Simulation summary

Within ωB97X-D3(BJ), gaseous SbH2(NMe2) (name: (dimethylamido)dihydridoantimony) is found to have a shortest Sb–H bond length (central atom to ligand) of 1.703 Å, a maximum centre-to-ligand Sb–H distance of 1.720 Å, a Sb-N internuclear distance of 2.021 Å, a H–Sb–H valence angle of 91 degrees, a minimum H-Sb-N angle of 94 degrees and a maximum H-Sb-N angle of 97 degrees. Within PBE0-D3(BJ), gaseous SbH2(NEtMe) is found to have a shortest Sb–H bond distance between the central atom and a ligand of 1.713 Å, a longest Sb–H coordination distance at the Sb center of 1.729 Å, a Sb-L bond length (L bound through N) of 2.030 Å, an IAO net atomic charge on the central antimony atom of 0.57 e and a QTAIM atomic charge q(Sb) at the central atom of 1.20 e.